When CuAu2Hg2 [I4/mmm] is calculated with r2SCAN, the density is 14.91 g/cm³. We ran revTPSS on V4Si4SbAs3 [P4mm] and found that its density is 6.29 g/cm³ and its states at Fermi level is 0.19 per eV per atom. When Ba5Co5O13F [Cc] is calculated with r2SCAN+U, the volume is 14.3 Å³ per atom. When a (3 1 0) slab of YVO4 [I4_1/amd] is calculated with r2SCAN+rVV10, the surface energy is 0.97 J/m². We ran G₀W₀@r2SCAN on Hf5Sn7O24 [P1] and found that its calculated excess of the least direct gap over the band gap by G0W0, before the exciton is 0.06 eV. When LaY35UMo5O72 [P1] is calculated with PBEsol, the net magnetic moment is 0.00 μB per atom. We ran r2SCAN on Ga(NH2)F2 [P212121] and found that its density-of-states mass of the electrons is 0.48 mₑ, its density-of-states mass of the holes is 1.66 mₑ, its electrons' least distance to the next band, among the states near their edge is 2.15 eV, its electron mass in the lightest direction is 0.46 mₑ, its electron mass in the heaviest direction is 0.53 mₑ and its distance from the electrons' edge to the other spin's is 0.00 eV. We ran r2SCAN+rVV10 on monoclinic AgSbS2 [C2/c] and found that its net magnetic moment is 0.00 μB per atom. When a (10-10) slab of La3CSb [P6_3/mmc] is calculated with r2SCAN, the surface energy is 0.54 J/m². When a neutral Nb vacancy in Hf6Nb43Ge23 [Pm] (Nb-rich) is calculated with r2SCAN, the formation energy is 0.07 eV. When ZnMoO4 [P2/c] is calculated with r2SCAN+rVV10, the shear modulus is 45 GPa and the Young's modulus is 123 GPa. When B1 CaS is calculated with HSE06, the calculated band gap is 3.41 eV. As measured, it has a band gap of 4.4 eV.